Simulation summary

We ran DFT-r2SCAN on cubic NbRuAs (F-43m) and found that its occupation n_4p per As atom is 3.6 and its DOS-weighted average of E − E_VBM over occupied As 4p states is -3.93 eV.
When tetragonal C8H9CuF8N4Sb (P4/nmm) is calculated with r2SCAN+rVV10, the occupation n_3d per Cu atom is 9.3, the DOS-weighted average of E − E_VBM over occupied Cu 3d states is -2.15 eV, the occupation n_5s per Sb atom is 0.6, the DOS-weighted average of E − E_VBM over occupied Sb 5s states is -9.91 eV, the occupation n_5p per Sb atom is 0.8 and the DOS-weighted average of E − E_VBM over occupied Sb 5p states is -6.76 eV.
We ran r2SCAN+rVV10 on triclinic La10Tc2Br15 (P-1) and found that its occupation n_4p per Br atom is 5.3 and its DOS-weighted average of E − E_VBM over occupied Br 4p states is -4.99 eV.
We ran r2SCAN+U on rhombohedral Li2NiSn3O8 (R-3m) and found that its occupation n_2p per O atom is 5.1 and its DOS-weighted average of E − E_VBM over occupied O 2p states is -2.65 eV.
We ran DFT-r2SCAN on orthorhombic Sr6MgZn5 (Cmmm) and found that its occupation n_3d per Zn atom is 10 and its centroid of the occupied Zn 3d PDOS (EF = 0) is -7.16 eV.
When orthorhombic La6Pd5Ag (Immm) is calculated with DFT-r2SCAN, the occupation n_5d per La atom is 2.1, the centroid of the occupied La 5d PDOS (EF = 0) is -2.21 eV, the occupation n_4f per La atom is 0.2, the centroid of the occupied La 4f PDOS (EF = 0) is -2.06 eV, the occupation n_4d per Pd atom is 9.2 and the centroid of the occupied Pd 4d PDOS (EF = 0) is -3.28 eV.
When rhombohedral HfTa2Mn9 (R-3m) is calculated with DFT-r2SCAN, the occupation n_5d per Hf atom is 3.2, the centroid of the occupied Hf 5d PDOS (EF = 0) is -2.15 eV, the occupation n_5d per Ta atom is 4.2, the centroid of the occupied Ta 5d PDOS (EF = 0) is -2.18 eV, the occupation n_3d per Mn atom is 5.7 and the centroid of the occupied Mn 3d PDOS (EF = 0) is -2.88 eV.
When tetragonal NaZnPO4 (I-4) is calculated with DFT-r2SCAN, the occupation n_3d per Zn atom is 9.9, the DOS-weighted average of E − E_VBM over occupied Zn 3d states is -3.70 eV, the occupation n_3p per P atom is 1.1, the DOS-weighted average of E − E_VBM over occupied P 3p states is -4.83 eV, the occupation n_2p per O atom is 5.2 and the DOS-weighted average of E − E_VBM over occupied O 2p states is -2.61 eV.
We ran DFT-r2SCAN on cubic LiZr4S8 (F-43m) and found that its occupation n_4d per Zr atom is 2.6, its occupation n_3p per S atom is 4.7 and its centroid of the occupied S 3p PDOS (EF = 0) is -3.90 eV.
We ran r2SCAN+U+rVV10 on orthorhombic ScVO2Cl2 (Pmm2) and found that its occupation n_3d per Sc atom is 1.2, its DOS-weighted average of E − E_VBM over occupied Sc 3d states is -4.00 eV, its occupation n_3d per V atom is 3.1, its DOS-weighted average of E − E_VBM over occupied V 3d states is -2.28 eV, its occupation n_2p per O atom is 5.0 and its DOS-weighted average of E − E_VBM over occupied O 2p states is -4.03 eV.
When monoclinic Pd16B3 (C2/c) is calculated with DFT-r2SCAN, the occupation n_4d per Pd atom is 9.3, the centroid of the occupied Pd 4d PDOS (EF = 0) is -2.59 eV, the occupation n_2p per B atom is 2.2 and the centroid of the occupied B 2p PDOS (EF = 0) is -5.02 eV.
We ran DFT-r2SCAN on orthorhombic Mg3Pt2Ga3 (Cmcm) and found that its occupation n_5d per Pt atom is 9.2, its centroid of the occupied Pt 5d PDOS (EF = 0) is -3.77 eV, its occupation n_4s per Ga atom is 1.4, its centroid of the occupied Ga 4s PDOS (EF = 0) is -6.57 eV, its occupation n_4p per Ga atom is 2.7 and its centroid of the occupied Ga 4p PDOS (EF = 0) is -3.24 eV.